Simulation summary

As2O3 (space group #114) was studied in evGW0 from r2SCAN, where its least direct gap by evGW0 equals 6.18 eV. Experimentally, As2O3 (monoclinic, P21/c) has a band gap of 4.0 eV.